PBE0-D3(BJ)//ωB97X-D3(BJ) predicts that an intermediate of the gas-phase oxidative addition Rh(MeCp) + SiHCl3 → RhH(SiCl3)(MeCp) (triplet state, old and new bonds both present) (remark: not checked against measurements) has a ΔH_298 with respect to the isolated reactants of -152.1 kJ mol⁻¹.
PW6B95-D3(BJ)//ωB97X-D3(BJ) predicts that the RC for the gas-phase protolysis MoO2I2 + CH3CH(CH3)OH → MoO2(CH3CH(CH3)O)I + HI (calculated as a singlet) (remark: not checked against measurements) has a ΔH_298 with respect to the isolated reactants of -45.8 kJ mol⁻¹.